trigonal BaSr4Nb4O15 (barium strontium niobium oxide) (P3m1) by r2SCAN (remark: doubtful: the cell and its end members may not have kept one structure) -> mixing energy relative to Ba5Nb4O15 and Sr5Nb4O15 in the P-3m1 structure -1.386 meV atom⁻¹